DFT results

Task: estimate the transition-state theory with Eckart tunneling on ωB97M-V//ωB97X-D3(BJ) result for the gas-phase abstraction Ru(EtCp)2 + OH → Ru(cyclo[C(CH2CH2)CHCHCHCH])(EtCp) + H2O (remark: not checked against measurements).
Answer: log10 of the reaction probability per collision (100 °C, high-pressure limit) -3.6, log10 of the reaction probability per collision (200 °C, high-pressure limit) -3.7, log10 of the reaction probability per collision (300 °C, high-pressure limit) -3.7 and log10 of the reaction probability per collision (400 °C, high-pressure limit) -3.8

Q: What does transition-state theory on rev-vdW-DF2//r2SCAN+rVV10 give for the reaction [C4H10O3P]* + MoCl5 → Cl* + [C4H10O3P]MoCl4* at a full inhibitor layer of butylphosphonic acid (bound by BuPO3H2 → PC4H10O3* + ½ H2; 5.7 per nm²), less one molecule per cell, on bare Ru(0001) (1.57 nm² cell, gas at 10 Pa) (remark: not checked against measurements; each molecule is taken to wait as the bound ion; from a constrained structure, not a true saddle; includes a rearrangement of the surface; the reference layer relaxed to a lower form; the top may be a constrained point on the way into the layer; with estimated vibrations)?
A: The log10 of the reaction probability per collision (400 °C) is -2.7.

Task: estimate the transition-state theory with Eckart tunneling on ωB97M-V//ωB97X-D3(BJ) result for the gas-phase reaction CoCp(CO)2 + Si(OH)(NH2)3 → Co(OSi(NH2)3)(CO)2 + CpH (second reactant: a molecular model of a silanol on nitride; surface modeled: silicon nitride) (remark: not checked against measurements; another of the model's groups binds in the highest saddle, which may lie too low; needs a change of spin, so may be far slower).
Answer: log10 of the reaction probability per collision (100 °C, triplet path, high-pressure limit) -15.8, log10 of the reaction probability per collision (200 °C, triplet path, high-pressure limit) -13.7, log10 of the reaction probability per collision (300 °C, triplet path, high-pressure limit) -12.3 and log10 of the reaction probability per collision (400 °C, triplet path, high-pressure limit) -11.3

Task: estimate the transition-state theory with Eckart tunneling on ωB97M-V//ωB97X-D3(BJ) result for Al(CH$_{3}$)$_{3}$ + HCOOH → Al(HCOO)(CH$_{3}$)$_{2}$ + CH$_{4}$ (gas-phase protonolysis) (remark: this method missed its lab check on rates; in ωB97M-V at 300 °C it's limited by collisions, so only an upper bound; overstated, as the saddle lies below the reactants).
Answer: log10 of the reaction probability per collision (100 °C, high-pressure limit) 0.0, log10 of the reaction probability per collision (200 °C, high-pressure limit) 0.0, log10 of the reaction probability per collision (300 °C, high-pressure limit) 0.0 and log10 of the reaction probability per collision (400 °C, high-pressure limit) -0.3

Task: estimate the transition-state theory with Eckart tunneling on ωB97M-V//ωB97X-D3(BJ) result for the ligand-exchange pathway from MoOF$_{4}$ + SiH(CH$_{3}$)$_{3}$ to MoH(O)F$_{3}$ + SiF(CH$_{3}$)$_{3}$ in the gas phase (remark: not checked against measurements; part of the path wasn't followed, so the barrier may be higher).
Answer: log10 of the reaction probability per collision (100 °C, high-pressure limit) -13.6, log10 of the reaction probability per collision (200 °C, high-pressure limit) -11.9, log10 of the reaction probability per collision (300 °C, high-pressure limit) -10.8 and log10 of the reaction probability per collision (400 °C, high-pressure limit) -10.0

Q: What does transition-state theory on optB88-vdW//r2SCAN+rVV10 give for the reaction [C5H7O2]* + Mo(C6H6)2 → [C5H7O2]Mo(C6H6)* + C6H6 at a full inhibitor layer of acetylacetone (enol) (bound by Hacac + NH2* → C5H7O2* + NH3; 3.4 per nm²), less one molecule per cell, on a-Si$_{3}$N$_{4}$ with 4.3 NH$_{2}$/nm² and 4.3 NH/nm² (10 Pa gas pressure, 1.16 nm² cell) (remark: not checked against measurements; a structure isn't fully relaxed; from a constrained structure, not a true saddle; its edge-sharing tetrahedra may be unusually reactive; one patch of a glass that a learned potential made; the slab has a lower form; with estimated vibrations)?
A: The log10 of the reaction probability per collision (250 °C) is -8.0.

Q: What does transition-state theory with Eckart tunneling on ωB97M-V//ωB97X-D3(BJ) give for the gas-phase abstraction Rh(Me-amd)(CO)2 + H → Rh(CH3NC(CH3)NCH2)(CO)2 + H2 (Me-amd: N,N'-dimethylacetamidinate) (remark: not checked against measurements)?
A: The log10 of the reaction probability per collision (100 °C, high-pressure limit) is -4.2, the log10 of the reaction probability per collision (200 °C, high-pressure limit) is -3.9, the log10 of the reaction probability per collision (300 °C, high-pressure limit) is -3.6 and the log10 of the reaction probability per collision (400 °C, high-pressure limit) is -3.4.

Q: What does transition-state theory with Eckart tunneling on ωB97M-V//ωB97X-D3(BJ) give for the gas-phase reaction of CuCl with CH$_{4}$ giving the oxidative-addition product CuH(CH$_{3}$)Cl (remark: this method missed its lab check on rates; needs a change of spin, so may be far slower; may be far slower at low pressure; a path in another spin may be far faster)?
A: The log10 of the reaction probability per collision (100 °C, triplet path, high-pressure limit) is -50.9, the log10 of the reaction probability per collision (200 °C, triplet path, high-pressure limit) is -40.5, the log10 of the reaction probability per collision (300 °C, triplet path, high-pressure limit) is -33.6 and the log10 of the reaction probability per collision (400 °C, triplet path, high-pressure limit) is -28.7.

Task: estimate the transition-state theory with Eckart tunneling on ωB97M-V//ωB97X-D3(BJ) result for the insertion reaction SiH$_{2}$I$_{2}$ + SiCl$_{2}$ → SiHCl$_{2}$SiHI$_{2}$ in the gas phase (remark: this method missed its lab check on rates; may be far slower at low pressure).
Answer: log10 of the reaction probability per collision (100 °C, high-pressure limit) -16.1, log10 of the reaction probability per collision (200 °C, high-pressure limit) -13.9, log10 of the reaction probability per collision (300 °C, high-pressure limit) -12.5 and log10 of the reaction probability per collision (400 °C, high-pressure limit) -11.5

Q: What does transition-state theory on r2SCAN+rVV10 give for the reaction Mo(PhEt)2 → C16H19Mo* + H* (by C-H scission, on the surface's metal atoms; Mo(PhEt)2 = bis(ethylbenzene)molybdenum) at a full inhibitor layer of bis(dimethylamino)dimethylsilane (bound by SiMe2(NMe2)2 → SiC4H12N* + C2H6N*; 1.1 per nm²) on clean TiN(100) surface (10 Pa gas pressure, 1.78 nm² cell) (remark: not checked against measurements; a structure isn't fully relaxed; with estimated vibrations)?
A: The log10 of the reaction probability per collision (250 °C) is -15.2.

Q: What does transition-state theory with Eckart tunneling on ωB97M-V//ωB97X-D3(BJ) give for the ligand-exchange pathway from HfCl$_{4}$ + Si$_{2}$H$_{6}$ to HfHCl$_{3}$ + SiH$_{3}$SiH$_{2}$Cl in the gas phase (remark: not checked against measurements)?
A: The log10 of the reaction probability per collision (100 °C, high-pressure limit) is -20.8, the log10 of the reaction probability per collision (200 °C, high-pressure limit) is -17.5, the log10 of the reaction probability per collision (300 °C, high-pressure limit) is -15.3 and the log10 of the reaction probability per collision (400 °C, high-pressure limit) is -13.8.

Q: What does transition-state theory with Eckart tunneling on ωB97M-V//ωB97X-D3(BJ) (ωB97X-V for some structures) give for the gas-phase reaction MoOF4 + Si(CH3)(OSiH3)3 → MoO(CH3)F3 + SiF(OSiH3)3 (second reactant: a molecular model of a methyl; surface modeled: a low-k organosilicate) (remark: not checked against measurements; another of the model's groups binds in the highest saddle, which may lie too low)?
A: The log10 of the reaction probability per collision (100 °C, high-pressure limit) is -27.6, the log10 of the reaction probability per collision (200 °C, high-pressure limit) is -23.2, the log10 of the reaction probability per collision (300 °C, high-pressure limit) is -20.2 and the log10 of the reaction probability per collision (400 °C, high-pressure limit) is -18.1.

Task: estimate the transition-state theory with Eckart tunneling on ωB97M-V//ωB97X-D3(BJ) result for the ligand-exchange pathway from MoO$_{2}$Br$_{2}$ + SiH$_{2}$I$_{2}$ to MoO$_{2}$BrI + SiH$_{2}$BrI in the gas phase (remark: not checked against measurements).
Answer: log10 of the reaction probability per collision (100 °C, high-pressure limit) -19.8, log10 of the reaction probability per collision (200 °C, high-pressure limit) -16.9, log10 of the reaction probability per collision (300 °C, high-pressure limit) -15.0 and log10 of the reaction probability per collision (400 °C, high-pressure limit) -13.6

Task: estimate the transition-state theory with Eckart tunneling on ωB97M-V//ωB97X-D3(BJ) result for the gas-phase silylation Cu(acac)2 + SiH4 → Cu(SiH3)(acac) + Hacac (Hacac: acetylacetone (enol), acac: acetylacetonate) (remark: not checked against measurements).
Answer: log10 of the reaction probability per collision (100 °C, high-pressure limit) -24.2, log10 of the reaction probability per collision (200 °C, high-pressure limit) -19.8, log10 of the reaction probability per collision (300 °C, high-pressure limit) -16.9 and log10 of the reaction probability per collision (400 °C, high-pressure limit) -14.8

Q: What does transition-state theory with Eckart tunneling on ωB97M-V//ωB97X-D3(BJ) give for the gas-phase reaction MoCl5 + HOSiH2OSiH2OH → Mo(OSiH2OSiH2OH)Cl4 + HCl (second reactant: a molecular model of a pair of neighbouring silanols; surface modeled: silica) (remark: not checked against measurements; a proton relay through the neighboring OH wasn't searched, and can be far lower)?
A: The log10 of the reaction probability per collision (100 °C, high-pressure limit) is -6.5, the log10 of the reaction probability per collision (200 °C, high-pressure limit) is -6.6, the log10 of the reaction probability per collision (300 °C, high-pressure limit) is -6.7 and the log10 of the reaction probability per collision (400 °C, high-pressure limit) is -6.7.

Q: What does transition-state theory with Eckart tunneling on ωB97M-V//ωB97X-D3(BJ) give for the gas-phase oxidative addition Pt(CH3)2 + SiH2Cl2 → Pt(SiH2Cl)(CH3)2Cl (remark: this method missed its lab check on rates; overstated, as the saddle lies below the reactants; may be far slower at low pressure)?
A: The log10 of the reaction probability per collision (100 °C, high-pressure limit) is 0.0, the log10 of the reaction probability per collision (200 °C, high-pressure limit) is -0.4, the log10 of the reaction probability per collision (300 °C, high-pressure limit) is -1.2 and the log10 of the reaction probability per collision (400 °C, high-pressure limit) is -1.8.